DFT results

PET-OMAD-S (machine-learned potential) predicts that Y5AuTe4 [I4/m, #87] (remark: without LO-TO splitting) has a highest phonon wavenumber at q = 0 (without LO–TO splitting) of 183 cm^-1.
PET-OMat-S (machine-learned potential) predicts that V3CrMn [Cmcm, #63] (remark: without LO-TO splitting) has a highest phonon wavenumber at q = 0 (without LO–TO splitting) of 327 cm^-1.